Relaxed structures from a DFT study of these cases:
- an N vacancy with added 2 H near the interface of Si3N4 on the polar faces of GaN
- an N vacancy near the interface of Si3N4 on the polar faces of GaN

They can include metastable forms and reference structures, such as a clean host or a free molecule. Learned potentials proposed many of the starting structures, and made any amorphous part.

A periodic cell (Ga75H23N145Si50, net moment 1 μB), relaxed in r2SCAN:
293
Lattice="11.4786 0 0 -0.4415 11.4701 0 -0.2932 -0.2245 23.9293" pbc="T T T"
H 7.225 10.294 0.028
N 10.17 1.219 0.445
N 0.039 6.616 0.533
N 9.186 4.391 0.686
N 1.693 0.424 0.829
N 6.998 1.954 0.782
N 3.847 2.7 0.838
N 0.77 3.554 0.833
N 6.134 4.969 0.765
N 3.064 5.768 0.846
N 2.172 8.848 0.826
N 10.544 9.625 0.775
N 4.307 11.08 0.791
N 8.307 7.347 0.921
N 5.269 8.069 0.891
N 7.42 10.395 1.012
Ga 8.742 2.488 1.261
Ga 10.14 7.83 1.345
Ga 9.239 10.961 1.318
Ga 0.41 1.667 1.365
Ga 5.7 3.158 1.415
Ga 10.956 4.865 1.42
Ga 4.753 6.255 1.417
Ga 1.789 7.02 1.361
Ga 0.845 10.175 1.384
Ga 6.536 0.269 1.461
Ga 3.373 0.891 1.465
Ga 2.591 4.081 1.462
Ga 7.852 5.555 1.46
Ga 3.919 9.325 1.498
Ga 7.003 8.605 1.562
N 0.359 1.741 3.334
N 8.796 2.506 3.267
N 10.97 4.832 3.335
N 1.695 7.087 3.342
N 10.108 7.845 3.304
N 9.222 10.937 3.291
N 6.535 0.198 3.405
N 3.474 0.948 3.407
N 5.657 3.26 3.367
N 2.573 4.004 3.401
N 7.876 5.551 3.376
N 4.815 6.316 3.381
N 3.911 9.362 3.411
N 0.816 10.123 3.355
N 7.004 8.612 3.462
Ga 1.681 0.449 3.989
Ga 10.092 1.237 3.985
Ga 7.016 1.999 3.965
Ga 3.902 2.737 4.027
Ga 0.804 3.512 3.995
Ga 9.213 4.271 3.982
Ga 6.105 5.033 4.019
Ga 3.025 5.809 3.984
Ga -0.05 6.602 4.013
Ga 8.355 7.336 4.016
Ga 2.121 8.859 4.016
Ga 10.531 9.645 3.972
Ga 7.461 10.426 4.006
Ga 5.231 8.082 4.057
Ga 4.345 11.156 4.055
N 10.091 1.233 5.946
N 7.008 1.999 5.93
N 9.216 4.288 5.932
N 3.022 5.816 5.946
N 10.527 9.653 5.931
N 1.685 0.465 5.959
N 3.9 2.754 5.978
N 0.807 3.524 5.95
N 6.115 5.045 5.96
N -0.066 6.592 5.96
N 8.344 7.352 5.957
N 5.228 8.102 5.989
N 2.129 8.88 5.964
N 7.456 10.42 5.956
N 4.342 11.166 5.999
Ga 6.564 0.218 6.586
Ga 3.444 0.975 6.609
Ga 0.375 1.746 6.61
Ga 8.767 2.506 6.577
Ga 5.674 3.259 6.583
Ga 2.572 4.038 6.595
Ga 10.978 4.802 6.593
Ga 7.885 5.564 6.566
Ga 4.782 6.31 6.599
Ga 1.709 7.093 6.594
Ga 10.103 7.885 6.601
Ga 7.005 8.631 6.573
Ga 3.892 9.374 6.602
Ga 0.806 10.155 6.61
Ga 9.219 10.922 6.602
N 8.761 2.523 8.529
N 5.665 3.264 8.537
N 7.877 5.586 8.507
N 4.783 6.309 8.55
N 1.712 7.104 8.539
N 6.995 8.641 8.52
N 3.887 9.366 8.546
N 6.551 0.214 8.55
N 3.44 0.984 8.577
N 0.381 1.755 8.584
N 2.57 4.046 8.559
N 10.987 4.815 8.552
N 10.105 7.919 8.555
N 0.813 10.157 8.584
N 9.217 10.932 8.565
Ga 9.201 4.322 9.133
Ga 8.333 7.373 9.127
Ga 5.234 8.1 9.14
Ga 4.325 11.149 9.13
Ga 1.679 0.458 9.238
Ga 10.082 1.254 9.185
Ga 6.998 2.006 9.159
Ga 3.895 2.782 9.178
Ga 0.825 3.537 9.237
Ga 6.126 5.045 9.155
Ga 3.01 5.826 9.204
Ga -0.056 6.624 9.151
Ga 2.129 8.872 9.22
Ga 7.449 10.411 9.168
Ga 10.541 9.694 9.279
N 8.34 7.404 11.049
N 10.062 1.285 11.127
N 6.999 1.997 11.123
N 9.188 4.368 11.065
N 6.134 5.02 11.113
N -0.059 6.667 11.081
N 5.245 8.075 11.083
N 7.436 10.418 11.139
N 4.282 11.107 11.087
N 1.687 0.446 11.245
N 3.892 2.785 11.157
N 0.822 3.557 11.244
N 3.004 5.832 11.158
N 2.142 8.85 11.184
N 10.548 9.767 11.317
Ga 6.495 0.192 11.637
Ga 3.466 0.977 11.64
Ga 8.768 2.592 11.707
Ga 5.678 3.249 11.738
Ga 10.95 4.899 11.656
Ga 7.865 5.654 11.725
Ga 4.795 6.286 11.717
Ga 10.084 7.929 11.748
Ga 6.997 8.62 11.704
Ga 3.923 9.299 11.746
Ga 0.339 1.746 11.846
Ga 1.673 7.077 11.849
Ga 9.133 11.039 11.85
Ga 2.592 4.084 11.911
Ga 0.914 10.117 11.998
H 0.221 1.55 13.392
N 6.125 0.098 13.478
H 3.808 1.192 13.46
N 8.882 2.975 13.579
N 10.765 5.227 13.591
N 5.013 6.145 13.628
N 6.969 8.35 13.61
N 8.058 5.819 13.65
N 9.987 7.852 13.655
N 4.044 8.727 13.75
N 9.014 0.08 13.849
N 5.529 3.106 13.807
N 2.963 4.299 13.787
N 1.409 7.149 13.804
N 1.524 9.84 13.937
H -0.042 4.559 13.998
H 6.51 3.22 14.088
Si 9.114 4.605 14.098
Si 8.38 7.463 14.172
Si 5.483 7.664 14.219
H 4.254 9.648 14.163
Si 5.137 1.27 14.278
Si 4.579 4.655 14.322
Si -0.233 6.858 14.287
H 0.438 2.687 14.427
H 9.286 11.037 14.447
Si 2.382 8.403 14.504
Si 6.967 11.217 14.525
Si 8.871 1.729 14.739
N 0.551 3.427 15.129
Si 2.164 3.935 15.238
Si 0.721 10.497 15.23
N 7.338 1.344 15.419
N 1.511 0.672 15.571
N 10.486 10.722 15.606
N 4.7 0.554 15.831
N 3.283 2.69 15.794
N 9.196 4.346 15.766
N 10.13 1.877 15.917
N 5.674 7.776 15.923
N 8.421 7.891 15.876
N -0.423 6.763 16.032
N 6.732 10.381 15.97
N 4.747 4.743 16.063
Si 10.624 3.491 16.164
N 2.905 8.273 16.23
Si -0.11 0.808 16.3
Si 3.015 1.113 16.269
H 9.054 5.135 16.383
N 1.99 5.273 16.407
Si 7.012 8.747 16.444
Si 6.441 0.542 16.68
N 0.889 9.657 16.746
Si 4.51 3.223 16.871
Si 9.74 7.546 16.909
Si 4.391 7.905 17.011
Si 3.497 5.305 17.207
Si 0.508 5.755 17.155
Si 10.84 10.151 17.214
N 5.754 2.168 17.581
N -0.377 4.198 17.614
Si 2.258 9.243 17.59
H 6.569 2.781 17.712
H 3.079 10.455 17.734
H 6.802 6.033 17.832
N 2.616 1.314 17.92
H 4.587 9.062 17.897
N -0.199 0.258 17.988
N 10.091 8.898 17.966
N 9.386 6.375 18.094
N 4.101 6.59 18.099
N 3.562 3.892 18.156
N 7.081 8.825 18.164
N 7.114 0.299 18.309
H 2.192 0.527 18.387
N 0.587 6.749 18.586
H 8.75 2.082 18.744
Si 7.913 5.959 18.795
Si 2.699 2.674 18.938
Si 7.432 10.361 18.934
Si 10.072 3.861 19.046
N 9.677 2.185 19.148
Si 5.957 1.193 19.278
N 8.337 4.382 19.322
N 2.082 8.812 19.343
Si 10.559 6.478 19.374
Si 10.386 0.657 19.45
N 9.012 10.65 19.599
Si 6.519 8.125 19.705
Si 10.11 9.263 19.684
Si 4.282 6.247 19.826
Si 1.593 7.232 19.949
N 5.008 -0.135 19.951
N 1.333 2.994 19.963
N 3.852 2.232 20.11
N 10.937 4.945 20.072
N 5.429 4.874 20.164
N 2.564 5.819 20.247
N 7.498 6.844 20.237
N 9.913 7.727 20.336
N 4.905 7.902 20.261
N 6.656 9.742 20.342
N 6.402 2.478 20.354
N 2.158 0.28 20.498
Si 7.12 4.038 20.462
Si 1.132 4.617 20.613
N -0.02 9.846 20.638
Si 1.719 10.021 20.597
Si 3.791 0.675 20.805
Si 4.888 3.346 20.758
Si 4.797 9.677 20.843
Si 1.152 1.565 21.062
H -0.377 10.67 21.14
N 11.018 0.909 21.152
Si 8.701 7.335 21.48
H 0.19 8.2 21.537
N 0.722 7.33 21.569
N 3.152 9.855 21.679
Si 7.28 10.067 21.943
N 8.372 0.261 22.172
N 7.366 4.285 22.183
N 0.783 4.797 22.316
N 8.212 8.708 22.327
N 4.517 3.612 22.408
N 9.553 5.99 22.359
N 5.539 10.107 22.428
N 4.1 0.91 22.47
Si 9.821 1.233 22.522
N 1.695 2.275 22.537
N 10.129 3.009 22.52
H 7.599 0.772 22.619
H 5.488 6.093 22.552
Si -0.153 6.208 22.655
Si 8.978 4.369 22.848
Si 0.39 3.325 23.046
Si 5.784 4.703 22.955
Si 4.063 10.803 22.983
Si 3.438 2.376 23.053
H 1.937 8.622 23.734
H 10.186 9.387 23.683
H 7.956 7.284 23.841
H 5.014 7.901 23.801

A periodic cell (Ga75H23N145Si50, net moment 1 μB), relaxed in r2SCAN:
293
Lattice="11.4786 0 0 -0.4415 11.4701 0 -0.2932 -0.2245 23.9293" pbc="T T T"
H 7.224 10.294 0.028
N 10.17 1.22 0.446
N 0.039 6.616 0.533
N 9.186 4.392 0.686
N 1.693 0.424 0.829
N 6.998 1.954 0.781
N 3.847 2.7 0.837
N 0.77 3.554 0.833
N 6.134 4.969 0.765
N 3.064 5.768 0.846
N 2.172 8.848 0.826
N 10.544 9.626 0.775
N 4.307 11.081 0.791
N 8.307 7.347 0.921
N 5.269 8.069 0.891
N 7.42 10.396 1.013
Ga 8.741 2.489 1.261
Ga 10.14 7.831 1.345
Ga 9.239 10.961 1.318
Ga 0.41 1.667 1.365
Ga 5.7 3.158 1.414
Ga 10.956 4.865 1.42
Ga 4.753 6.255 1.417
Ga 1.789 7.02 1.361
Ga 0.845 10.175 1.384
Ga 6.536 0.269 1.46
Ga 3.373 0.891 1.465
Ga 2.591 4.081 1.462
Ga 7.851 5.555 1.46
Ga 3.919 9.325 1.497
Ga 7.003 8.605 1.562
N 0.359 1.741 3.334
N 8.796 2.507 3.267
N 10.97 4.832 3.335
N 1.695 7.088 3.342
N 10.108 7.846 3.304
N 9.222 10.937 3.291
N 6.535 0.199 3.404
N 3.474 0.948 3.407
N 5.656 3.26 3.367
N 2.573 4.004 3.401
N 7.876 5.551 3.376
N 4.815 6.316 3.38
N 3.911 9.363 3.411
N 0.817 10.123 3.355
N 7.004 8.612 3.462
Ga 1.681 0.449 3.989
Ga 10.092 1.238 3.985
Ga 7.016 1.999 3.964
Ga 3.902 2.737 4.026
Ga 0.804 3.512 3.995
Ga 9.213 4.271 3.982
Ga 6.105 5.033 4.018
Ga 3.025 5.809 3.983
Ga -0.05 6.603 4.013
Ga 8.356 7.336 4.016
Ga 2.121 8.86 4.016
Ga 10.531 9.645 3.972
Ga 7.461 10.427 4.006
Ga 5.231 8.082 4.057
Ga 4.345 11.156 4.055
N 10.091 1.233 5.946
N 7.008 1.999 5.93
N 0.807 3.524 5.95
N 9.216 4.288 5.932
N 3.022 5.816 5.946
N 10.527 9.653 5.931
N 1.685 0.465 5.959
N 3.9 2.755 5.977
N 6.115 5.046 5.959
N -0.066 6.592 5.96
N 8.344 7.352 5.956
N 5.228 8.103 5.989
N 2.129 8.88 5.963
N 7.456 10.42 5.956
N 4.342 11.166 5.998
Ga 6.564 0.218 6.586
Ga 3.444 0.975 6.609
Ga 0.375 1.746 6.609
Ga 8.767 2.506 6.576
Ga 5.674 3.259 6.583
Ga 2.572 4.038 6.594
Ga 10.978 4.802 6.593
Ga 7.885 5.564 6.565
Ga 4.782 6.31 6.599
Ga 1.709 7.094 6.593
Ga 10.103 7.885 6.601
Ga 7.005 8.632 6.573
Ga 3.892 9.374 6.602
Ga 0.806 10.155 6.61
Ga 9.219 10.922 6.602
N 8.761 2.523 8.529
N 5.665 3.264 8.537
N 7.877 5.586 8.507
N 4.783 6.309 8.55
N 1.712 7.105 8.539
N 6.995 8.641 8.519
N 3.888 9.366 8.545
N 6.551 0.214 8.55
N 3.44 0.985 8.576
N 0.381 1.755 8.584
N 2.57 4.046 8.558
N 10.987 4.815 8.552
N 10.105 7.919 8.555
N 0.813 10.158 8.584
N 9.217 10.932 8.565
Ga 9.201 4.322 9.133
Ga 8.333 7.373 9.127
Ga 5.234 8.1 9.139
Ga 4.325 11.149 9.13
Ga 1.68 0.458 9.238
Ga 10.082 1.254 9.185
Ga 6.998 2.006 9.159
Ga 3.895 2.782 9.178
Ga 0.826 3.538 9.237
Ga 6.126 5.045 9.154
Ga 3.01 5.826 9.203
Ga -0.056 6.624 9.151
Ga 2.129 8.872 9.22
Ga 7.449 10.412 9.168
Ga 10.541 9.694 9.279
N 8.34 7.404 11.049
N 10.062 1.285 11.127
N 6.999 1.997 11.123
N 9.188 4.368 11.065
N 6.134 5.02 11.113
N -0.059 6.667 11.081
N 5.245 8.075 11.083
N 7.436 10.418 11.138
N 4.282 11.107 11.087
N 1.687 0.446 11.245
N 3.892 2.785 11.157
N 0.822 3.558 11.244
N 3.004 5.832 11.158
N 2.142 8.85 11.183
N 10.548 9.768 11.317
Ga 6.495 0.192 11.637
Ga 3.466 0.978 11.64
Ga 8.768 2.592 11.707
Ga 5.678 3.249 11.738
Ga 10.95 4.899 11.656
Ga 7.865 5.655 11.725
Ga 4.795 6.286 11.717
Ga 10.084 7.929 11.748
Ga 6.997 8.62 11.704
Ga 3.923 9.299 11.746
Ga 0.339 1.747 11.845
Ga 1.673 7.077 11.849
Ga 9.133 11.04 11.85
Ga 2.592 4.084 11.911
Ga 0.914 10.118 11.998
H 0.221 1.552 13.391
N 6.125 0.098 13.478
H 3.809 1.192 13.46
N 8.882 2.975 13.579
N 10.765 5.227 13.591
N 5.012 6.145 13.628
N 6.969 8.35 13.609
N 8.058 5.819 13.65
N 9.987 7.852 13.655
N 4.044 8.728 13.749
N 9.014 0.08 13.849
N 5.529 3.106 13.807
N 2.963 4.299 13.787
N 1.409 7.149 13.804
N 1.523 9.84 13.937
H -0.041 4.559 13.997
H 6.51 3.22 14.087
Si 9.114 4.605 14.098
Si 8.38 7.463 14.172
Si 5.483 7.664 14.219
H 4.253 9.649 14.163
Si 5.138 1.27 14.278
Si 4.579 4.656 14.322
Si -0.233 6.858 14.287
H 0.438 2.687 14.427
H 9.286 11.038 14.447
Si 2.381 8.403 14.504
Si 6.967 11.218 14.525
Si 8.871 1.73 14.739
N 0.551 3.427 15.129
Si 2.164 3.935 15.238
Si 0.72 10.497 15.23
N 7.338 1.344 15.419
N 1.511 0.672 15.571
N 10.486 10.722 15.606
N 4.7 0.554 15.832
N 3.283 2.69 15.794
N 9.196 4.346 15.766
N 10.13 1.877 15.918
N 5.674 7.776 15.922
N 8.421 7.891 15.876
N -0.423 6.763 16.032
N 6.733 10.382 15.97
N 4.747 4.743 16.063
Si 10.624 3.492 16.165
N 2.905 8.273 16.23
Si -0.11 0.808 16.3
Si 3.015 1.113 16.269
H 9.055 5.135 16.383
N 1.99 5.273 16.407
Si 7.012 8.747 16.444
Si 6.441 0.542 16.68
N 0.889 9.656 16.746
Si 4.51 3.224 16.871
Si 9.74 7.546 16.909
Si 4.391 7.905 17.01
Si 3.497 5.305 17.207
Si 0.508 5.755 17.155
Si 10.839 10.151 17.214
N 5.755 2.169 17.582
N -0.377 4.198 17.614
Si 2.257 9.242 17.59
H 6.57 2.781 17.712
H 3.078 10.454 17.735
H 6.801 6.034 17.832
N 2.615 1.314 17.919
H 4.587 9.063 17.895
N -0.199 0.258 17.989
N 10.09 8.899 17.966
N 9.386 6.375 18.094
N 4.101 6.591 18.099
N 3.562 3.892 18.155
N 7.081 8.825 18.163
N 7.115 0.3 18.309
H 2.191 0.527 18.386
N 0.587 6.75 18.586
H 8.748 2.082 18.75
Si 7.913 5.959 18.794
Si 2.699 2.674 18.938
Si 7.432 10.361 18.934
Si 10.072 3.861 19.046
N 9.676 2.185 19.149
Si 5.957 1.193 19.277
N 8.336 4.382 19.321
N 2.082 8.812 19.343
Si 10.559 6.478 19.373
Si 10.386 0.657 19.451
N 9.012 10.65 19.6
Si 6.519 8.125 19.704
Si 10.11 9.264 19.684
Si 4.282 6.247 19.826
Si 1.593 7.232 19.949
N 5.009 -0.135 19.951
N 1.334 2.994 19.963
N 3.853 2.232 20.108
N 10.936 4.945 20.072
N 5.429 4.874 20.164
N 2.564 5.819 20.246
N 7.498 6.843 20.237
N 9.913 7.727 20.336
N 4.905 7.902 20.26
N 6.656 9.741 20.342
N 6.402 2.478 20.355
N 2.158 0.279 20.498
Si 7.12 4.037 20.462
Si 1.132 4.617 20.613
N -0.019 9.846 20.638
Si 1.72 10.021 20.597
Si 3.791 0.675 20.804
Si 4.888 3.346 20.757
Si 4.798 9.677 20.843
Si 1.152 1.565 21.062
H -0.377 10.669 21.142
N 11.018 0.909 21.152
Si 8.701 7.335 21.48
H 0.189 8.2 21.537
N 0.722 7.33 21.569
N 3.153 9.855 21.679
Si 7.28 10.066 21.942
N 8.372 0.259 22.173
N 7.365 4.286 22.183
N 0.783 4.797 22.316
N 8.211 8.707 22.327
N 4.517 3.612 22.408
N 9.553 5.989 22.358
N 5.539 10.107 22.427
N 4.1 0.91 22.469
Si 9.821 1.233 22.522
N 1.694 2.275 22.537
N 10.128 3.009 22.519
H 7.6 0.769 22.625
H 5.487 6.093 22.552
Si -0.153 6.207 22.654
Si 8.978 4.369 22.848
Si 0.39 3.325 23.046
Si 5.783 4.703 22.954
Si 4.064 10.803 22.982
Si 3.438 2.376 23.053
H 1.937 8.622 23.733
H 10.185 9.388 23.683
H 7.956 7.285 23.841
H 5.015 7.901 23.802

A periodic cell (Ga75H23N145Si50, net moment 1 μB), relaxed in r2SCAN:
293
Lattice="11.4786 0 0 -0.4415 11.4701 0 -0.2932 -0.2245 23.9293" pbc="T T T"
H 7.204 10.298 0.03
N 10.184 1.217 0.453
N 0.044 6.595 0.551
N 9.196 4.385 0.684
N 1.7 0.418 0.82
N 7.007 1.946 0.781
N 3.862 2.701 0.827
N 0.782 3.544 0.83
N 6.145 4.965 0.764
N 3.066 5.763 0.839
N 2.174 8.84 0.83
N 10.55 9.617 0.779
N 4.318 11.072 0.787
N 8.313 7.341 0.915
N 5.272 8.063 0.889
N 7.425 10.389 1.011
Ga 8.747 2.48 1.267
Ga 9.243 10.955 1.321
Ga 0.42 1.659 1.371
Ga 5.71 3.153 1.414
Ga 10.963 4.845 1.43
Ga 4.756 6.249 1.414
Ga 1.796 7.013 1.374
Ga 10.142 7.825 1.356
Ga 0.849 10.172 1.384
Ga 6.543 0.264 1.467
Ga 3.381 0.889 1.452
Ga 2.602 4.074 1.46
Ga 7.859 5.549 1.462
Ga 3.923 9.32 1.496
Ga 7.006 8.598 1.56
N 0.358 1.733 3.335
N 8.794 2.499 3.27
N 10.968 4.82 3.342
N 1.691 7.08 3.347
N 10.105 7.837 3.31
N 9.219 10.929 3.294
N 6.532 0.192 3.407
N 3.472 0.942 3.397
N 5.656 3.254 3.365
N 2.57 3.997 3.398
N 7.875 5.544 3.376
N 4.81 6.309 3.377
N 3.906 9.356 3.409
N 0.813 10.117 3.353
N 7 8.604 3.459
Ga 1.679 0.441 3.988
Ga 10.09 1.23 3.988
Ga 7.012 1.992 3.968
Ga 3.899 2.73 4.023
Ga 0.803 3.502 4
Ga 9.208 4.263 3.987
Ga 6.101 5.026 4.018
Ga 3.021 5.801 3.988
Ga -0.055 6.593 4.018
Ga 8.35 7.329 4.02
Ga 2.116 8.854 4.019
Ga 10.529 9.639 3.976
Ga 7.457 10.418 4.008
Ga 5.226 8.076 4.054
Ga 4.339 11.15 4.053
N 10.082 1.225 5.948
N 6.995 1.99 5.931
N 9.202 4.279 5.935
N 3.008 5.81 5.948
N 10.518 9.645 5.935
N 1.673 0.456 5.956
N 3.888 2.747 5.972
N 0.795 3.513 5.954
N 6.103 5.04 5.958
N -0.079 6.582 5.964
N 8.331 7.343 5.958
N 5.214 8.095 5.985
N 2.114 8.873 5.965
N 7.444 10.411 5.957
N 4.328 11.158 5.995
Ga 6.548 0.208 6.585
Ga 3.429 0.968 6.606
Ga 0.365 1.734 6.619
Ga 8.755 2.496 6.577
Ga 5.66 3.252 6.58
Ga 2.559 4.03 6.594
Ga 10.964 4.791 6.596
Ga 7.872 5.555 6.567
Ga 4.769 6.305 6.598
Ga 1.694 7.088 6.598
Ga 10.088 7.878 6.603
Ga 6.989 8.622 6.573
Ga 3.877 9.366 6.602
Ga 0.795 10.151 6.618
Ga 9.207 10.914 6.602
N 6.528 0.2 8.548
N 8.741 2.511 8.528
N 5.643 3.259 8.531
N 7.855 5.576 8.508
N 4.76 6.306 8.547
N 1.687 7.099 8.544
N 6.967 8.628 8.518
N 3.861 9.355 8.543
N 3.416 0.979 8.564
N 0.365 1.74 8.596
N 2.546 4.039 8.553
N 10.962 4.802 8.554
N 10.079 7.912 8.557
N 0.795 10.157 8.594
N 9.2 10.923 8.564
Ga 6.973 1.996 9.149
Ga 9.174 4.308 9.134
Ga -0.084 6.613 9.147
Ga 8.305 7.365 9.128
Ga 5.206 8.096 9.148
Ga 4.291 11.143 9.126
Ga 10.061 1.244 9.19
Ga 3.87 2.77 9.175
Ga 0.805 3.527 9.237
Ga 6.099 5.04 9.15
Ga 2.988 5.817 9.198
Ga 2.105 8.868 9.229
Ga 7.432 10.397 9.157
Ga 1.675 0.453 9.269
Ga 10.522 9.687 9.28
N 10.032 1.274 11.136
N 6.961 1.983 11.11
N 3.861 2.786 11.13
N 9.149 4.348 11.07
N 6.098 5.023 11.106
N 2.975 5.825 11.15
N -0.104 6.651 11.076
N 8.297 7.394 11.052
N 5.202 8.074 11.098
N 7.422 10.393 11.121
N 4.241 11.099 11.062
N 0.791 3.547 11.243
N 2.104 8.846 11.2
N 1.687 0.443 11.28
N 10.523 9.758 11.323
Ga 6.466 0.161 11.588
Ga 10.912 4.879 11.648
Ga 3.477 0.987 11.736
Ga 8.723 2.571 11.709
Ga 5.639 3.247 11.714
Ga 7.826 5.643 11.718
Ga 4.76 6.282 11.729
Ga 10.041 7.922 11.736
Ga 6.955 8.611 11.715
Ga 0.318 1.733 11.848
Ga 1.636 7.059 11.823
Ga 3.886 9.308 11.756
Ga 9.104 11.024 11.847
Ga 2.569 4.071 11.895
Ga 0.879 10.114 12.022
H 3.915 1.216 13.344
N 6.12 -0.01 13.405
H 0.168 1.55 13.392
N 8.778 2.948 13.594
N 10.693 5.198 13.587
N 4.958 6.137 13.645
N 9.92 7.835 13.645
N 6.905 8.34 13.632
N 7.994 5.803 13.651
N 5.537 3.14 13.769
N 2.923 4.273 13.773
N 1.344 7.09 13.762
N 3.963 8.699 13.798
N 8.972 0.047 13.884
H 6.512 3.338 14.021
H -0.108 4.537 13.992
N 1.456 9.763 14.015
Si 9.04 4.58 14.095
Si -0.296 6.837 14.241
Si 8.317 7.444 14.173
H 4.14 9.633 14.201
Si 5.367 1.288 14.293
Si 4.539 4.632 14.323
Si 5.409 7.657 14.251
H 0.359 2.666 14.388
Si 2.303 8.315 14.511
H 9.249 11.016 14.46
Si 6.914 11.115 14.501
Si 8.722 1.69 14.747
N 0.482 3.383 15.116
Si 2.111 3.889 15.211
N 7.099 1.284 15.332
Si 0.745 10.469 15.326
N 4.575 0.546 15.629
N 1.449 0.672 15.562
N 10.505 10.653 15.691
N 3.206 2.706 15.82
N 9.134 4.337 15.768
N 10.015 1.836 15.914
N 8.363 7.863 15.887
N -0.433 6.797 16.002
N 5.559 7.802 15.964
N 6.706 10.331 15.959
Si 10.547 3.448 16.142
N 4.735 4.704 16.069
Si 2.995 1.101 16.178
Si -0.173 0.801 16.282
N 2.699 8.019 16.27
H 9.018 5.139 16.372
N 1.963 5.216 16.373
Si 6.95 8.722 16.466
Si 6.174 0.285 16.748
Si 4.468 3.177 16.887
Si 9.719 7.591 16.886
Si 4.253 7.944 17.045
N 1.008 9.763 16.954
Si 0.479 5.689 17.055
Si 3.477 5.279 17.188
Si -0.597 10.211 17.316
H 6.577 2.57 17.481
N 5.685 2.074 17.58
N 11.072 4.198 17.568
H 4.813 10.974 17.596
Si 1.653 8.409 17.686
H 6.876 6.056 17.843
N 2.744 1.232 17.889
H 4.413 9.134 17.878
N -0.216 0.33 18.007
N 10.146 8.906 18
N 9.45 6.418 18.087
N 4.029 6.584 18.108
N 3.531 3.881 18.167
N 7.089 8.868 18.171
N 7.357 0.413 18.338
H 2.46 0.392 18.371
N 0.74 6.907 18.406
H 8.786 2.127 18.834
Si 7.983 5.996 18.815
Si 2.703 2.614 18.915
Si 7.494 10.418 18.949
Si 10.129 3.908 19.056
Si 6.1 1.181 19.236
N 9.723 2.245 19.217
Si 10.661 6.591 19.299
N 8.418 4.439 19.369
N 2.077 8.736 19.41
Si 10.402 0.698 19.485
Si 6.56 8.157 19.7
Si 10.157 9.296 19.743
N 9.076 10.655 19.652
Si 4.335 6.253 19.809
N 1.311 2.969 19.928
N -0.375 5.071 19.947
N 5.099 -0.091 19.98
N 5.467 4.9 20.145
N 3.809 2.278 20.159
N 7.563 6.892 20.235
Si 1.698 7.226 20.189
N 4.944 7.912 20.238
N 6.418 2.511 20.315
N 2.609 5.792 20.319
N 10.008 7.739 20.352
N 6.708 9.759 20.353
N 2.219 0.284 20.488
Si 7.155 4.052 20.455
Si 1.192 4.591 20.612
Si 1.772 10.039 20.602
Si 4.908 3.366 20.726
N 0.039 9.859 20.685
Si 3.856 0.711 20.798
Si 4.86 9.718 20.835
Si 1.194 1.56 21.059
N 11.063 0.902 21.179
H -0.311 10.705 21.16
Si 8.763 7.341 21.479
H 0.266 8.234 21.639
N 0.773 7.345 21.688
N 3.204 9.849 21.663
Si 7.331 10.071 21.952
N 8.404 0.267 22.176
N 7.388 4.292 22.179
N 0.784 4.78 22.299
N 9.589 5.972 22.339
N 8.289 8.721 22.322
N 4.555 3.62 22.392
N 5.584 10.102 22.438
N 4.138 0.91 22.473
Si 9.852 1.228 22.536
N 1.73 2.284 22.525
N 10.148 3.007 22.512
H 7.629 0.774 22.625
H 5.52 6.096 22.552
Si -0.143 6.179 22.695
Si 8.994 4.358 22.849
Si 3.475 2.384 23.039
Si 0.411 3.309 23.044
Si 5.808 4.703 22.955
Si 4.102 10.803 22.98
H 1.939 8.609 23.738
H 10.178 9.376 23.687
H 7.965 7.274 23.835
H 5.017 7.896 23.799
